Computed values

| Crystal | Case | Theory | Remark | Result |
|---|---|---|---|---|
| wurtzite Al0.75Sc0.25N with 2.08% B on the cation sublattice | zero stress, single Al35Sc12BN48 SQS, lowest-energy unconstrained switching path found, 48 f.u. reversed | DFT-LDA | not checked against measurements | ferroelectric switching barrier 65.7 meV per formula unit |
| vacancy-compensated Al-doped Pca2₁ HfO2, Al on 6.25% of cation sites and vacancies on 1.56% of O sites | -1% biaxially strained (111) film, disorder represented by a single Hf30Al2O63 SQS, concerted polarization flip along the tetragonal pathway | GGA-PBEsol | not checked against measurements; the tetragonal structure is distorted | ferroelectric switching barrier 44.0 meV per formula unit; ΔE between final and initial polarization states, E_final − E_initial, with dopants kept on their original sites 31.1 meV per formula unit; P_s along c (ΔP/2) 45.9 μC/cm² |
| Lu/Ta co-substituted Pca2₁ ZrO2 (Lu on 6.25% of cation sites, Ta on 6.25% of cation sites) | zero stress, single Zr28Lu2Ta2O64 SQS, homogeneous polarization switching via Pbcm, O ions crossing the cation planes | DFT-LDA | not checked against measurements | ferroelectric switching barrier 131.1 meV per formula unit; ΔE between final and initial polarization states, E_final − E_initial, with dopants kept on their original sites -0.3 meV per formula unit; P_s along c (ΔP/2) 66.2 μC/cm² |
| polar orthorhombic (Pca21) ZrO2 | (001) film at -1% biaxial strain, uniform polarization reversal through the tetragonal structure | RPA@r²SCAN on r²SCAN+rVV10 geometries | not checked against measurements | ferroelectric switching barrier 47.4 meV per formula unit |
| polar orthorhombic (Pca21) HfO2 with Ca on 3.12% of the cation sites, compensating vacancies on 1.56% of the O sites and uncompensated vacancies on 1.56% of the O sites | stress-free, one quasi-random Hf31CaO62 cell, uniform polarization reversal with the polar and spacer layers swapping roles | HSE06 on r²SCAN+rVV10 geometries | not checked against measurements | ferroelectric switching barrier 66.6 meV per formula unit |
| wurtzite GaN with 33.3% Gd on the cation sublattice | zero pressure, single Ga32Gd16N48 SQS realization, uniform (no nucleation or domain walls) switching through the layered hexagonal structure | r²SCAN+rVV10 | not checked against measurements | ferroelectric switching barrier 277.5 meV per formula unit; ΔE between final and initial polarization states, E_final − E_initial, with dopants kept on their original sites 0.9 meV per formula unit |
| orthorhombic Pca2₁ HfO2 | (101) thin film, -3% biaxial misfit strain, collective polarization reversal passing through the tetragonal structure | HSE06 on r²SCAN+rVV10 geometries | not checked against measurements; the tetragonal structure is no minimum here, so the path may pass by others | ferroelectric switching barrier 64.4 meV per formula unit |
| vacancy-compensated Mg-doped Pca2₁ Hf0.5Zr0.5O2, Mg on 3.12% of cation sites and vacancies on 1.56% of O sites | +1% biaxially strained (111) film, disorder represented by a single Zr16Hf15MgO63 SQS, concerted polarization flip along the tetragonal pathway | HSE06 on r²SCAN+rVV10 geometries | not checked against measurements; the tetragonal structure is distorted | ferroelectric switching barrier 42.4 meV per formula unit |
| polar orthorhombic (Pca21) Hf0.5Zr0.5O2 with Si on 6.25% of the cation sites | (001) film at -3% biaxial strain, one quasi-random Hf15Zr15Si2O64 cell, lowest unconstrained path found for polarization reversal in 32 formula units | DFT-LDA | not checked against measurements | ferroelectric switching barrier 19.3 meV per formula unit |
| vacancy-compensated Mg-doped Pca2₁ ZrO2, Mg on 3.12% of cation sites and vacancies on 1.56% of O sites | 0% biaxially strained (111) film, disorder represented by a single Zr31MgO63 SQS, concerted polarization flip along the tetragonal pathway | GGA-PBEsol | not checked against measurements | ferroelectric switching barrier 30.5 meV per formula unit; ΔE between final and initial polarization states, E_final − E_initial, with dopants kept on their original sites 7.3 meV per formula unit; P_s along c (ΔP/2) 49.9 μC/cm² |
| vacancy-compensated Ga-doped Pca2₁ Hf0.5Zr0.5O2, Ga on 12.5% of cation sites and vacancies on 3.12% of O sites | zero stress, single Hf14Zr14Ga4O62 SQS, lowest-energy unconstrained switching path found, 32 f.u. reversed | HSE06 on r²SCAN+rVV10 geometries | not checked against measurements | ferroelectric switching barrier 71.8 meV per formula unit |
| wurtzite GaN with 8.33% Dy on the cation sublattice | zero pressure, single Ga44Dy4N48 SQS realization, uniform (no nucleation or domain walls) switching through the layered hexagonal structure | HSE06 on r²SCAN+rVV10 geometries | not checked against measurements | ferroelectric switching barrier 421.8 meV per formula unit |
| polar o-ZrO2 with 6.25% of the cations replaced by Si | (001) epitaxial film, biaxial strain of -3%, alloy modelled by one Zr30Si2O64 SQS, spatially uniform switching where the spacer layers turn polar and the polar layers turn into spacers | r2SCAN meta-GGA | not checked against measurements | ferroelectric switching barrier 46.4 meV per formula unit; ΔE between final and initial polarization states, E_final − E_initial, with dopants kept on their original sites 0.0 meV per formula unit; P_s along c (ΔP/2) 55.5 μC/cm² |
| vacancy-compensated Cd-doped Pca2₁ HfO2, Cd on 6.25% of cation sites and vacancies on 3.12% of O sites | zero stress, one Hf30Cd2O62 SQS supercell, coherent switching path through the t-phase | HSE06 on r²SCAN+rVV10 geometries | not checked against measurements; the tetragonal structure is distorted | ferroelectric switching barrier 52.1 meV per formula unit |
| wurtzite AlN with 41.7% Sc on the cation sublattice | biaxially strained (0%) (0001) film, single Al28Sc20N48 SQS, coherent polarization reversal through the layered hexagonal phase | r2SCAN meta-GGA | not checked against measurements | ferroelectric switching barrier 187.9 meV per formula unit; ΔE between final and initial polarization states, E_final − E_initial, with dopants kept on their original sites -2.5 meV per formula unit |
| polar orthorhombic (Pca21) ZrO2 with Y on 6.25% of the cation sites and compensating vacancies on 1.56% of the O sites, with the dopants filling adjacent cation planes in turn, normal to the polar phase's b axis | stress-free, Zr30Y2O63 cell, uniform polarization reversal with oxygen crossing the cation planes, through Pbcm | DFT-LDA | not checked against measurements | ferroelectric switching barrier 133.7 meV per formula unit; ΔE between final and initial polarization states, E_final − E_initial, with dopants kept on their original sites -0.1 meV per formula unit; P_s along c (ΔP/2) 66.4 μC/cm² |